Calculations on intermetallic Ti3MoMn4 in #229 with r2SCAN meta-GGA yield a ΔHf of -0.1 eV atom⁻¹.